| Compound | Space group | Functional | Result |
|---|---|---|---|
| GaCuLaSrO5 | Cm | r2SCAN meta-GGA | largest atom-resolved magnetic moment 0.50 μB; μ_0M_s 0.00 T; FM stabilisation energy against the most favourable competing order -85.8 meV per magnetic atom |
| Pb2UO5 | Immm | HSE06+D3 | calculated band gap Eg 3.2 eV |